DFT results

crystal  symmetry  functional  net moment [μB/atom]
tetragonal Zr2SiAsSe2  P-4m2  rev-vdW-DF2  0.00
orthorhombic Au2SiTe3  Cmc21  r2SCAN+rVV10  0.00
hexagonal MoZrGeC  P-6m2  DFT (PBEsol)  0.00
rhombohedral GePH  R3m  HSE06+D3  0.00